Calculated properties

At the r²SCAN + one-dimensional multiphonon theory with HSE06 coupling level, a complex of S on the O site and the O vacancy in monoclinic hafnium(IV) oxide [P2₁/c] (on the O site with 3 Hf neighbours at a mean 2.08 Å and the O site with 3 Hf neighbours at a mean 2.08 Å, net spin 1 μB at charge -1 and 0 μB at charge -2) (remark: it has rearranged away from the named sites; one charge is never the lowest (negative U); such values missed their lab check badly, and real capture can be far faster) shows an electron capture cross section by direct multiphonon emission at room temperature for the defect in charge state -1 of 7.6e-20 cm².
At the HISS + one-dimensional multiphonon theory with HSE06 coupling level, a complex of B on the Ga site and the N vacancy in hexagonal gallium mononitride (net spin 1 μB at charge +2 and 0 μB at charge +1, in a metastable form at charge +1) (remark: one charge is never the lowest (negative U); such values missed their lab check badly, and real capture can be far faster) shows a direct multiphonon hole capture cross-section at room temperature, charge state +1 of 1.4e-17 cm².